Relaxed structures from a DFT study of these cases:
- a 2-atom Pd cluster on bare cubic TaN(100), distorted
- a single Pd adatom on bare cubic TaN(100), distorted
- a 3-atom Pd cluster on bare cubic TaN(100), distorted
- a 4-atom Pd cluster on bare cubic TaN(100), distorted
- a 5-atom Pd cluster on bare cubic TaN(100), distorted
- a 6-atom Pd cluster on bare cubic TaN(100), distorted

They can include metastable forms and reference structures, such as a clean host or a free molecule. Learned potentials proposed many of the starting structures, and made any amorphous part.

A slab (N48Pd6Ta48), relaxed in PBEsol with the first 32 atoms held:
102
Lattice="12.4087 0 0 0 12.4087 0 0 0 23.4" pbc="T T F"
N 0 0 2
N 3.102 0 2
N 6.204 0 2
N 9.307 0 2
Ta 1.551 1.551 2
Ta 4.653 1.551 2
Ta 7.755 1.551 2
Ta 10.858 1.551 2
N 0 3.102 2
N 3.102 3.102 2
N 6.204 3.102 2
N 9.307 3.102 2
Ta 1.551 4.653 2
Ta 4.653 4.653 2
Ta 7.755 4.653 2
Ta 10.858 4.653 2
N 0 6.204 2
N 3.102 6.204 2
N 6.204 6.204 2
N 9.307 6.204 2
Ta 1.551 7.755 2
Ta 4.653 7.755 2
Ta 7.755 7.755 2
Ta 10.858 7.755 2
N 0 9.306 2
N 3.102 9.306 2
N 6.204 9.306 2
N 9.307 9.306 2
Ta 1.551 10.858 2
Ta 4.653 10.858 2
Ta 7.755 10.858 2
Ta 10.858 10.858 2
N 10.819 1.401 4.112
N 4.566 1.49 4.137
N 1.596 1.654 4.129
N 7.864 1.685 4.102
Ta 9.471 3.15 4.127
N 1.361 4.665 4.122
N 4.785 4.717 4.087
N 7.787 4.668 4.085
Ta 3.064 6.028 4.118
Ta 12.253 6.394 4.132
N 4.51 7.657 4.094
N 1.62 7.765 4.107
Ta 12.245 9.142 4.133
N 1.442 10.692 4.142
N 7.747 10.689 4.094
N 4.725 10.961 4.111
Ta 2.994 12.334 4.126
Ta 9.185 12.376 4.123
Ta 6.307 0.046 4.181
Ta 6.181 3.058 4.213
Ta 12.309 3.113 4.248
Ta 3.11 3.218 4.166
N 10.896 4.785 4.222
Ta 6.241 6.328 4.162
Ta 9.465 6.384 4.19
N 7.837 7.835 4.162
Ta 6.165 9.223 4.208
Ta 9.504 9.163 4.176
Ta 3.137 9.394 4.166
N 10.875 10.903 4.174
Ta 0.098 12.379 4.253
N 10.861 7.751 5.102
Ta 1.495 1.565 6.218
Ta 4.702 1.619 6.239
Ta 7.62 1.61 6.227
Ta 10.925 1.563 6.206
Ta 4.723 4.542 6.204
Ta 7.603 4.534 6.193
N 9.029 6.042 6.186
N 0.213 6.184 6.211
Ta 4.778 7.834 6.203
N 0.188 9.344 6.208
N 9.099 9.526 6.191
Ta 4.682 10.878 6.197
Ta 7.628 10.984 6.192
Ta 1.552 4.592 6.278
N 3.204 6.119 6.34
Ta 1.875 7.757 6.31
Ta 7.675 7.803 6.279
Ta 1.487 10.955 6.322
N 9.27 0.047 6.379
N 3.127 0.053 6.424
N 9.298 3.083 6.404
Ta 10.921 4.52 6.386
N 3.182 9.406 6.444
Ta 10.896 10.973 6.359
N 3.111 3.05 6.517
N 6.165 6.182 6.475
N 0.006 0.066 6.602
N 6.114 0.077 6.609
N 0.032 3.063 6.614
N 6.203 9.403 6.602
N 6.153 3.057 6.814
Ta 11.6 7.764 7.19
Pd 9.573 6.345 8.098
Pd 9.553 9.149 8.115
Pd 12.183 5.53 8.549
Pd 12.153 10.019 8.547
Pd 1.326 7.78 8.784
Pd 11.113 7.759 9.738

A slab (N48Pd6Ta48, net moment 0.2 μB), relaxed in r2SCAN+rVV10 with the first 32 atoms held:
102
Lattice="12.4087 0 0 0 12.4087 0 0 0 23.4" pbc="T T F"
N 0 0 2
N 3.102 0 2
N 6.204 0 2
N 9.307 0 2
Ta 1.551 1.551 2
Ta 4.653 1.551 2
Ta 7.755 1.551 2
Ta 10.858 1.551 2
N 0 3.102 2
N 3.102 3.102 2
N 6.204 3.102 2
N 9.307 3.102 2
Ta 1.551 4.653 2
Ta 4.653 4.653 2
Ta 7.755 4.653 2
Ta 10.858 4.653 2
N 0 6.204 2
N 3.102 6.204 2
N 6.204 6.204 2
N 9.307 6.204 2
Ta 1.551 7.755 2
Ta 4.653 7.755 2
Ta 7.755 7.755 2
Ta 10.858 7.755 2
N 0 9.306 2
N 3.102 9.306 2
N 6.204 9.306 2
N 9.307 9.306 2
Ta 1.551 10.858 2
Ta 4.653 10.858 2
Ta 7.755 10.858 2
Ta 10.858 10.858 2
Ta 0.186 0.024 4.104
Ta 2.94 0.047 4.101
N 4.705 1.39 4.13
N 10.855 1.383 4.14
N 7.728 1.727 4.112
Ta 6.032 3.128 4.139
Ta 12.274 3.108 4.145
N 7.768 4.467 4.148
N 4.622 4.839 4.137
N 10.872 4.84 4.122
Ta 0.194 6.208 4.13
Ta 6.378 6.18 4.134
N 4.697 7.564 4.101
N 10.896 7.602 4.142
N 1.538 7.935 4.12
N 7.712 7.94 4.101
Ta 3.262 9.297 4.122
Ta 5.994 9.322 4.148
Ta 12.268 9.334 4.093
N 7.74 10.668 4.149
N 1.576 10.751 4.075
N 10.868 11.03 4.13
N 4.634 11.051 4.138
Ta 6.379 12.395 4.148
N 1.531 1.739 4.19
N 1.572 4.49 4.176
Ta 9.191 6.233 4.215
Ta 9.182 12.388 4.25
Ta 3.208 3.087 4.311
Ta 9.439 3.102 4.256
Ta 2.972 6.253 4.315
Ta 9.438 9.312 4.281
Ta 7.847 1.534 6.209
Ta 4.559 1.646 6.233
Ta 10.768 1.627 6.236
Ta 4.593 4.603 6.247
Ta 7.848 4.639 6.228
Ta 10.765 4.575 6.225
Ta 7.844 7.729 6.207
N 0.073 9.422 6.167
N 2.959 9.481 6.194
Ta 7.862 10.88 6.233
N 0.02 12.399 6.207
Ta 1.626 4.728 6.266
N 0.004 6.172 6.341
Ta 4.493 7.823 6.338
Ta 10.788 7.845 6.346
N 6.26 9.316 6.331
N 3.063 12.406 6.25
Ta 1.619 1.63 6.404
N 6.21 3.107 6.441
N 6.221 6.215 6.365
Ta 1.591 7.783 6.384
Ta 4.636 10.75 6.449
Ta 10.796 10.767 6.353
N 6.217 12.391 6.386
N 12.396 3.121 6.454
N 9.37 0.014 6.626
N 9.355 6.196 6.603
N 9.256 3.097 6.748
N 3.076 3.158 6.734
N 3.15 6.187 6.671
N 9.224 9.301 6.708
Ta 1.503 10.954 6.924
Pd 11.971 7.966 8.605
Pd 4.672 9.012 8.614
Pd 1.269 0.508 8.747
Pd 1.995 9.031 8.723
Pd 3.428 11.359 8.716
Pd 12.128 10.629 8.763

A slab (N48Pd6Ta48, net moment 0.1 μB), relaxed in RPBE with the first 32 atoms held:
102
Lattice="12.4087 0 0 0 12.4087 0 0 0 23.4" pbc="T T F"
N 0 0 2
N 3.102 0 2
N 6.204 0 2
N 9.307 0 2
Ta 1.551 1.551 2
Ta 4.653 1.551 2
Ta 7.755 1.551 2
Ta 10.858 1.551 2
N 0 3.102 2
N 3.102 3.102 2
N 6.204 3.102 2
N 9.307 3.102 2
Ta 1.551 4.653 2
Ta 4.653 4.653 2
Ta 7.755 4.653 2
Ta 10.858 4.653 2
N 0 6.204 2
N 3.102 6.204 2
N 6.204 6.204 2
N 9.307 6.204 2
Ta 1.551 7.755 2
Ta 4.653 7.755 2
Ta 7.755 7.755 2
Ta 10.858 7.755 2
N 0 9.306 2
N 3.102 9.306 2
N 6.204 9.306 2
N 9.307 9.306 2
Ta 1.551 10.858 2
Ta 4.653 10.858 2
Ta 7.755 10.858 2
Ta 10.858 10.858 2
Ta 0.146 0.006 4.145
N 4.684 1.401 4.149
N 4.667 7.587 4.134
N 1.55 7.92 4.144
N 1.57 10.75 4.114
Ta 2.991 -0.001 4.161
N 10.852 1.399 4.186
N 1.561 1.694 4.172
N 7.74 1.697 4.163
Ta 6.074 3.11 4.24
Ta 12.32 3.096 4.214
N 1.59 4.517 4.195
N 7.747 4.505 4.16
N 4.621 4.814 4.199
N 10.877 4.807 4.182
Ta 0.151 6.218 4.19
Ta 6.339 6.195 4.187
Ta 9.2 6.231 4.247
N 10.878 7.625 4.171
N 7.737 7.925 4.154
Ta 3.246 9.319 4.161
Ta 6.027 9.317 4.18
Ta 12.292 9.33 4.15
N 7.757 10.679 4.153
N 4.661 11.01 4.167
N 10.853 11.003 4.176
Ta 6.349 12.394 4.189
Ta 9.398 3.095 4.274
Ta 9.184 12.393 4.287
Ta 3.209 3.077 4.356
Ta 2.987 6.259 4.374
Ta 9.429 9.297 4.38
Ta 4.625 1.603 6.313
Ta 7.854 1.637 6.329
Ta 10.764 1.654 6.341
Ta 7.851 4.576 6.318
Ta 10.768 4.564 6.335
Ta 1.624 4.68 6.346
Ta 7.846 7.749 6.311
N 0.099 9.415 6.269
N 3.051 9.481 6.302
Ta 7.804 10.878 6.303
N 0.038 12.383 6.285
Ta 1.596 1.6 6.437
Ta 4.618 4.609 6.351
N 0.005 6.189 6.449
Ta 1.604 7.755 6.421
Ta 4.567 7.789 6.443
N 6.188 9.359 6.412
N 3.099 12.343 6.352
N 6.23 6.213 6.472
Ta 10.832 7.863 6.522
Ta 10.81 10.789 6.451
N 6.16 12.358 6.471
N 6.209 3.104 6.646
N 12.407 3.124 6.58
N 9.33 0.029 6.69
N 9.338 6.203 6.656
N 3.11 3.117 6.82
N 3.146 6.167 6.758
N 9.22 9.325 6.806
N 9.296 3.113 7.041
Ta 4.582 10.757 6.952
Ta 1.503 10.939 7.098
Pd 1.298 0.611 8.918
Pd 11.583 8.145 8.95
Pd 4.55 8.826 8.895
Pd 1.792 8.863 8.877
Pd 12.061 10.788 8.942
Pd 3.317 11.243 9.133

A slab (N48Pd6Ta48, net moment 0.1 μB), relaxed in r2SCAN+rVV10 with the first 32 atoms held:
102
Lattice="12.4087 0 0 0 12.4087 0 0 0 23.4" pbc="T T F"
N 0 0 2
N 3.102 0 2
N 6.204 0 2
N 9.307 0 2
Ta 1.551 1.551 2
Ta 4.653 1.551 2
Ta 7.755 1.551 2
Ta 10.858 1.551 2
N 0 3.102 2
N 3.102 3.102 2
N 6.204 3.102 2
N 9.307 3.102 2
Ta 1.551 4.653 2
Ta 4.653 4.653 2
Ta 7.755 4.653 2
Ta 10.858 4.653 2
N 0 6.204 2
N 3.102 6.204 2
N 6.204 6.204 2
N 9.307 6.204 2
Ta 1.551 7.755 2
Ta 4.653 7.755 2
Ta 7.755 7.755 2
Ta 10.858 7.755 2
N 0 9.306 2
N 3.102 9.306 2
N 6.204 9.306 2
N 9.307 9.306 2
Ta 1.551 10.858 2
Ta 4.653 10.858 2
Ta 7.755 10.858 2
Ta 10.858 10.858 2
Ta 9.105 0.011 4.132
N 4.636 1.372 4.145
N 10.844 1.365 4.13
N 1.586 1.727 4.125
N 7.746 1.729 4.138
Ta 3.287 3.12 4.128
Ta 9.489 3.103 4.123
N 1.581 4.495 4.116
N 7.798 4.474 4.141
N 4.65 4.838 4.131
N 10.847 4.847 4.119
Ta 2.958 6.24 4.086
N 10.907 7.562 4.12
N 4.689 7.654 4.092
N 1.527 7.918 4.12
N 7.724 7.954 4.06
Ta 3.265 9.31 4.116
Ta 9.5 9.292 4.144
Ta 6.04 9.365 4.086
N 7.814 10.677 4.148
N 10.818 11.047 4.092
Ta 2.924 12.367 4.12
Ta 12.289 3.123 4.212
Ta 6.332 6.206 4.17
Ta 9.163 6.234 4.219
Ta 12.284 9.319 4.22
N 4.608 11.027 4.216
Ta 6.076 3.116 4.269
Ta 0.161 6.198 4.312
N 1.549 10.672 4.264
Ta 0.136 12.392 4.276
Ta 6.301 12.37 4.295
Ta 1.422 1.459 6.232
Ta 7.659 1.514 6.237
Ta 10.942 1.531 6.218
Ta 4.726 1.685 6.238
Ta 10.904 4.636 6.222
Ta 7.714 4.67 6.218
N 3.213 6.31 6.161
Ta 7.82 7.674 6.162
Ta 10.867 7.691 6.229
N 3.221 9.176 6.181
N 6.181 9.198 6.228
Ta 10.886 10.823 6.201
N 3.09 0.06 6.349
N 3.106 3.146 6.347
Ta 4.768 4.67 6.336
Ta 1.502 4.761 6.339
Ta 7.608 10.939 6.275
N 9.261 0.012 6.418
N 9.326 3.075 6.404
Ta 1.518 7.651 6.385
N 9.287 9.32 6.401
Ta 1.458 10.949 6.438
N 6.216 6.301 6.458
N 12.329 9.285 6.548
Ta 4.701 10.882 6.468
N 0.044 3.122 6.584
N 9.314 6.142 6.565
N 6.12 0.088 6.657
N 6.274 3.128 6.68
N 12.281 6.181 6.699
N 12.319 12.386 6.726
Ta 4.624 7.757 6.955
Pd 1.082 9.186 8.479
Pd 1.663 6.309 8.614
Pd 5.697 9.754 8.567
Pd 3.202 10.915 8.593
Pd 4.291 5.694 8.715
Pd 3.525 8.261 9.094

A slab (N48Pd6Ta48), relaxed in RPBE with the first 32 atoms held:
102
Lattice="12.4087 0 0 0 12.4087 0 0 0 23.4" pbc="T T F"
N 0 0 2
N 3.102 0 2
N 6.204 0 2
N 9.307 0 2
Ta 1.551 1.551 2
Ta 4.653 1.551 2
Ta 7.755 1.551 2
Ta 10.858 1.551 2
N 0 3.102 2
N 3.102 3.102 2
N 6.204 3.102 2
N 9.307 3.102 2
Ta 1.551 4.653 2
Ta 4.653 4.653 2
Ta 7.755 4.653 2
Ta 10.858 4.653 2
N 0 6.204 2
N 3.102 6.204 2
N 6.204 6.204 2
N 9.307 6.204 2
Ta 1.551 7.755 2
Ta 4.653 7.755 2
Ta 7.755 7.755 2
Ta 10.858 7.755 2
N 0 9.306 2
N 3.102 9.306 2
N 6.204 9.306 2
N 9.307 9.306 2
Ta 1.551 10.858 2
Ta 4.653 10.858 2
Ta 7.755 10.858 2
Ta 10.858 10.858 2
N 1.567 4.508 4.148
Ta 2.979 6.23 4.146
N 10.883 7.575 4.146
N 4.666 7.653 4.135
N 7.747 7.922 4.125
Ta 6.059 9.331 4.123
Ta 9.161 0.007 4.231
N 4.65 1.386 4.168
N 10.871 1.39 4.156
N 1.562 1.716 4.167
N 7.728 1.696 4.19
Ta 3.248 3.121 4.195
Ta 9.44 3.098 4.176
Ta 12.289 3.131 4.246
N 7.757 4.486 4.159
N 4.65 4.808 4.152
N 10.855 4.828 4.164
Ta 6.301 6.205 4.206
N 1.535 7.899 4.168
Ta 3.237 9.307 4.158
Ta 9.469 9.31 4.206
Ta 12.291 9.307 4.23
N 7.787 10.698 4.173
N 4.628 11.001 4.244
N 10.86 11.029 4.155
Ta 2.954 12.39 4.165
Ta 6.074 3.114 4.317
Ta 9.175 6.208 4.272
N 1.546 10.7 4.285
Ta 0.136 12.395 4.339
Ta 6.301 12.365 4.346
Ta 0.15 6.202 4.359
Ta 1.451 1.489 6.314
Ta 10.902 1.519 6.307
Ta 7.696 1.56 6.335
Ta 4.723 1.654 6.317
Ta 7.75 4.675 6.297
Ta 10.853 4.671 6.316
N 3.212 6.315 6.26
Ta 7.804 7.694 6.269
Ta 10.835 7.72 6.301
N 3.214 9.201 6.276
N 6.157 9.206 6.29
Ta 10.852 10.892 6.304
N 3.103 0.05 6.438
Ta 4.731 4.682 6.438
Ta 1.502 4.753 6.427
Ta 7.683 10.939 6.371
N 3.088 3.133 6.465
N 6.204 6.301 6.525
Ta 1.526 7.669 6.513
N 9.28 9.332 6.532
N 9.271 0.028 6.645
N 9.316 3.089 6.564
N 12.328 9.312 6.587
Ta 1.475 10.934 6.552
Ta 4.696 10.872 6.574
N 6.167 0.081 6.739
N 0.006 3.128 6.663
N 9.298 6.179 6.738
N 12.287 6.197 6.746
N 12.353 0.001 6.834
N 6.253 3.142 6.769
Ta 4.636 7.781 7.113
Pd 1.09 9.181 8.676
Pd 5.796 9.835 8.743
Pd 1.716 6.279 8.79
Pd 3.219 10.974 8.78
Pd 4.392 5.651 8.905
Pd 3.601 8.282 9.312
